{"compound": "YPSe3S", "space_group": "P-1", "system": "interstitial S, in the growth that favours it most", "method": "r²SCAN+rVV10 with HSE06 band edges", "remark": "further charges may be stable", "formation energy with Fermi level in mid gap [eV]": 0.86}
{"compound": "Mn(H2PO4)2·2H2O", "space_group": "P21/c", "system": "(011) surface, ending in half a plane of H4O2 over O, PO, H, HO, O, half a plane of H4O2 and H, from the bulk band edges", "method": "r²SCAN+U+rVV10", "electron affinity [eV]": 0.88}
{"compound": "TiP-type hafnium phosphide(0001) slab", "system": "terminated by a half-occupied layer of P, with Hf beneath", "method": "r2SCAN meta-GGA", "surface energy [J/m2]": 2.19}
{"compound": "strontium magnesium fluoride (SrMgF4)", "space_group": "Cmc21", "system": "sulfur dopant on a fluorine site (S_F), Wyck. 4a, frac. coords. 0 0.08 0.57, most defect-favoring growth limit", "method": "r²SCAN with HSE06 band edges", "remark": "further charges may be stable", "formation energy with Fermi level in mid gap [eV]": 2.44}
{"compound": "sodium metathioborate (NaBS2)", "space_group": "R-3c", "system": "beryllium dopant on a boron site (Be_B)", "method": "r²SCAN with HSE06 band edges", "zero phonon line (electron capture at charge 0) [eV]": 2.59, "relaxation energy (electron capture at charge 0) [eV]": 0.66, "mean phonon energy (electron capture at charge 0) [meV]": 43, "lower bound on the Huang Rhys factor (electron capture at charge 0)": 15.3, "classical barrier to nonradiative capture (electron capture at charge 0) [eV]": 1.42, "emission peak if radiative (electron capture at charge 0) [eV]": 1.93}
{"compound": "C6H6CdN10O2S(101) slab", "space_group": "P-1", "system": "NS-terminated, with N beneath", "method": "r²SCAN+rVV10", "empty surface states below conduction bottom [eV]": 0.86, "tensile surface stress averaged over directions [N/m]": 0.2}
{"compound": "3C-silicon carbide", "system": "antisite silicon on the carbon sublattice (Si_C)", "method": "DD-RSH-CAM", "remark": "further charges may be stable", "emission width at 300 K (electron capture at charge +1) [eV]": 0.45}
{"compound": "ZrSnTe", "space_group": "P4/nmm", "system": "dilute W solute", "method": "r2SCAN meta-GGA", "remark": "it replaces Sn", "heat of solution at saturation [eV]": 2.44, "change of volume [Å³ per solute atom]": -6.7}
{"compound": "silicon-I", "system": "complex of bismuth at a substitutional site and the chlorine interstitial (Bi_Si–Cl_i)", "method": "HSE06 hybrid DFT", "remark": "shallow levels aren't counted", "lowest stable charge [e]": 0}
{"compound": "Al5C3N", "space_group": "P63/mmc", "system": "B on C's site, site 2a at 0 0 0", "method": "HSE06 hybrid DFT", "remark": "further charges may be stable", "transition level above valence band (0/-1) [eV]": 0.40, "transition level below conduction band (0/-1) [eV]": 1.91}
{"compound": "tetragonal germania", "system": "complex of a fluorine dopant on an oxygen site and a nitrogen dopant on an oxygen site (F_O–N_O)", "method": "PBE0", "remark": "F_O–N_O(+6) may not be converged; F_O–N_O(+4) may not be converged; the host may rearrange around F_O–N_O(+6)", "transition level above valence band (+6/+4) [eV]": 0.43}
{"compound": "alpha-Zr", "space_group": "P63/mmc", "system": "dilute Ag solute", "method": "r2SCAN meta-GGA", "remark": "it replaces Zr", "heat of solution from its element [eV]": 0.23, "heat of solution at saturation [eV]": 0.52, "change of volume [Å³ per solute atom]": -8.0, "strongest binding with a neighbouring vacancy [eV]": 0.11}
{"compound": "Sc6FeTe2(11-20) slab", "space_group": "P-62m", "system": "Sc-terminated, with 2 Sc and FeTe2 beneath", "method": "r2SCAN meta-GGA", "work function [eV]": 3.16}
{"compound": "In1.25La0.75O3", "space_group": "Ia-3", "system": "random alloy", "method": "r2SCAN meta-GGA", "mixing energy [meV/atom]": 80.3, "interaction parameter [eV per shared site]": 0.856, "density [g/cm³]": 6.58, "volume above Vegard's law [%]": -0.2}
{"compound": "beta-arsenic tritelluride", "system": "arsenic-site vacancy (V_As), in the growth regime where the defect forms most readily", "method": "r²SCAN+rVV10 with HSE06 band edges", "formation energy with Fermi level at valence band top (charge +1) [eV]": 0.22, "formation energy with Fermi level at valence band top (charge -3) [eV]": 0.70}
{"compound": "V3Au2", "space_group": "I4/mmm", "system": "dilute Ca solute", "method": "r2SCAN meta-GGA", "remark": "it replaces Au; with a chemical potential of -0.21 eV for the replaced atom", "heat of solution from its element [eV]": 0.13}